First-principles data

| Compound | Space group | System | Functional | Result |
|---|---|---|---|---|
| LuO3 | Cmcm | - | optB88-vdW | density of states within about 0.2 eV of the Fermi energy 1.078 states/eV per atom |
| Cs2MoOBr5 | I4mm | +1.5% biaxial strain in the (001) plane | PBEsol | volume 33 Å³ per atom |
| HfReSn2S8 | C2/m | - | r2SCAN+D3(BJ) | ΔHf -0.8 eV per atom |
| Hf2Pd3Ag | P4mm | - | HSE06 | calculated energy gap 0.0 eV |